gaseous NbBr2 (name: niobium dibromide) was studied in ωB97M-V//ωB97X-D3(BJ), where its energy change on structural relaxation of the cation after vertical ionization equals -0.26 eV.

Within PBEsol, HfAl with an amorphous structure (melt-quenched) (remark: a learned potential made the glass) is found to have a volumetric mass density of 9.03 g/cm³ and a volume change from the Cmcm crystal with as many atoms (uncertain by 0.5 points or more) of 2.2 %.

amorphous indium-gallium-zinc oxide with a cation ratio of In:Ga:Zn = 4:1:1 was studied in HSE06 (remark: a learned potential made the glass), where its share of the lowest empty state on In equals 37 %, its share of the lowest empty state on Ga equals 5 %, its share of the lowest empty state on Zn equals 6 % and its share of the lowest empty state on O equals 52 %.

Within r2SCAN + spin-orbit coupling, Lu3Ni2Ge3 (space group Cmcm) (r2SCAN structure, axes a < b < c) is found to have a Sharvin conductance per unit area through the (001) plane of 0.193 ×10¹⁵ S/m², a Sharvin conductance per unit area through the (100) plane of 0.319 ×10¹⁵ S/m², a Sharvin conductance per unit area through the (010) plane of 0.256 ×10¹⁵ S/m², a Sharvin conductance per unit area through the (110) plane of 0.308 ×10¹⁵ S/m², a Sharvin conductance per unit area through the (101) plane of 0.308 ×10¹⁵ S/m² and a Sharvin conductance per unit area through the (011) plane of 0.233 ×10¹⁵ S/m².

The etch step *WOF2 + *F → WOF3(g) (the W is an adatom, and takes F from the terrace) on W(110) with a terrace F coverage of 3.5 nm⁻² (1.13 nm² cell) was studied in r2SCAN+rVV10, where its Bader charge of the reacting F at the TS equals -0.72 e.

the reaction Ru(acac)2(CO)2* → Ru(acac)2(CO)* + CO* on Ru(0001) precovered with 1.3 acac per nm² (1.59 nm² cell, acac: acetylacetonate) was studied in harmonic transition-state theory on optB88-vdW//rev-vdW-DF2 (remark: the same calculation in rev-vdW-DF2 missed its lab check on clean surfaces' barriers; any barrier to entering the layer is left out; may be too fast, as any rise to the separated fragments isn't counted), where its log10(reaction probability per collision from the gas) at 300 °C, site blocking by the layer ignored equals 0.0.

Within HSE06 on r2SCAN geometries, an O atom (bonded to 2 In and 2 Zn; 2.83 Å from the defect) at an O vacancy holding two H (charge +2; as one H on metal and a hydroxyl; the missing O was bonded to 2 In and 1 Zn; nearest metals In at 2.1 Å, Zn at 2.1 Å, In at 2.2 Å, Ga at 2.9 Å and Zn at 3.4 Å) in non-crystalline InGaZnO<sub>4</sub> formed by cooling at 3 kelvin per picosecond (remark: such values missed their lab check; a learned potential made the glass) is found to have a ¹⁷O quadrupole coupling C_Q (eQV_zz/h) of -2.48 MHz.

Within LAK on r2SCAN geometries, an O atom (bonded to 1 In and 3 Zn; 3.72 Å from the defect) at an O vacancy (charge +2; the missing O was bonded to 1 In and 3 Zn; nearest metals Zn at 2.0 Å, Zn at 2.2 Å, In at 2.4 Å, Zn at 2.7 Å and Zn at 3.3 Å) in amorphous In-Zn oxide (In:Zn = 1:2) (remark: such values missed their lab check; a learned potential made the glass; includes a lasting rearrangement of the glass) is found to have a ¹⁷O quadrupole coupling C_Q (eQV_zz/h) of -2.15 MHz.

the C<sub>2</sub>H<sub>5</sub>* → C<sub>2</sub>H<sub>4</sub>* + H* step on a CoAl(110) slab was studied in non-spin-polarized r2SCAN+rVV10//rev-vdW-DF2 in VASP (remark: the same calculation in rev-vdW-DF2 missed its lab check; these minima needn't be the lowest), where its forward barrier height from the neighboring reactant-side minimum to the saddle point equals 0.058 eV and its reverse activation barrier from the local minimum immediately after the transition state equals 0.665 eV.

Within r2SCAN+rVV10, the reaction Si-O + HF → Si-F + H-O of one molecule with one Si-O bond in amorphous MgSiO<sub>3</sub> network (at one 1.62 Å bond picked as typical, with the attacked Si bonded to 4 O, and the leaving O to 1 Si and 2 Mg at angles of 98° and 130° to the bond, at the transition state) (remark: a learned potential made the glass; other bonds change too; the highest of 2 saddles) is found to have a Si–O distance (attacked atom to leaving atom) of 1.87 Å, a Si–F distance (attacked atom to the molecule's F) of 1.78 Å, a distance between the attacking molecule's fluorine and the transferring hydrogen of 1.84 Å and a distance between the leaving-group oxygen and the transferring hydrogen of 0.98 Å.

gaseous Mg(NEtMe)2 was studied in PBE0-D3(BJ), where its r(Mg-N) between the central atom and the ligand equals 1.904 Å, its intrinsic atomic orbital (IAO) charge of the central Mg atom equals 1.59 e and its QTAIM atomic charge q(Mg) at the central atom equals 1.68 e.

The reaction pyridine → C5H4N* + H* (by C-H scission) on clean Pt(111) surface (1.07 nm² cell, gas at 10 Pa) was studied in transition-state theory on optB88-vdW//r2SCAN+rVV10 (remark: r2SCAN+rVV10 missed its lab check on sticking probabilities; assumes that the H is carried off; its electronic state is in doubt), where its common logarithm of the net per-site reaction rate in s⁻¹ at 150 °C, competition from other reactions ignored equals 4.5, its common logarithm of the net per-site reaction rate in s⁻¹ at 250 °C, competition from other reactions ignored equals 4.4, its common logarithm of the net per-site reaction rate in s⁻¹ at 350 °C, competition from other reactions ignored equals 4.4 and its common logarithm of the net per-site reaction rate in s⁻¹ at 450 °C, competition from other reactions ignored equals 4.2.

O vacancy in the vicinity of the a-InGaZn<sub>4</sub>O<sub>7</sub>/a-Al<sub>2</sub>O<sub>3</sub> interface (6.7 Å into the amorphous InGaZn4O7 from interface 2, total charge 0, reaction: the O vacancy + H2 → 2 H on its cations) was studied in r2SCAN (remark: one path at one site in one model; the products have a lower arrangement; only H's modes are counted; not checked against measurements), where its change in forward barrier height due to zero-point energy, for hydrogen equals -0.143 eV, its forward-barrier shift from zero-point motion with deuterium equals -0.101 eV, its ΔZPE of the reverse barrier with hydrogen equals -0.084 eV, its ΔE<sub>ZPE</sub>,rev (D) equals -0.059 eV, its zero-point energy contribution to ΔE of reaction, with hydrogen equals -0.059 eV and its ZPE(final state) − ZPE(initial state), D isotope equals -0.042 eV.

Within r2SCAN ΔSCF, Si on C's site next to a vacancy of C in 4H-SiC (space group P63mc) (4H polytype, charge 0, on the C site with 4 Si at 1.89 Å and the C site with 4 Si at 1.88 to 1.90 Å, atom: Si with 3 C at 1.87 to 1.97 Å, 1.9 Å from the defect) (remark: such values missed their lab check; the frozen core may make Si's shifts 10 to 20% too large) is found to have a silicon 2p core-electron binding energy minus its value at the same site in the defect-free lattice of -0.32 eV, a Si 2p binding energy minus its site-averaged value in the defect-free lattice of -0.30 eV, an initial-state component of the silicon 2p XPS chemical shift, referenced to the same crystallographic site in the defect-free host of 0.24 eV and a core-hole screening component of the silicon 2p XPS chemical shift vs. the same crystallographic site in the defect-free crystal of -0.56 eV.

An O atom (bonded to 1 In and 2 Ga at 1.87 to 2.17 Å) in a-In-Ga-O (cation ratio In:Ga = 2:1) (defect-free, quenched sample 2) was studied in HSE06 on r2SCAN geometries (remark: such values missed their lab check; a learned potential made the glass; the sign means little, as η is near 1), where its ¹⁷O quadrupole coupling C_Q (eQV_zz/h) equals -4.70 MHz.

Within HSE06 on r2SCAN+rVV10 geometries, an unsupported 6-cation-layer HfO<sub>2</sub> (110) slab cleaved from the tetragonal P42/nmc phase (indexed on a 3.6 × 3.6 × 5.2 Å cell, in-plane lattice relaxed, with areas as cut, bare, held to its symmetry) (remark: not checked against measurements) is found to have a bulk energy of the parent phase with respect to monoclinic P21/c bulk of 154.7 meV per cation.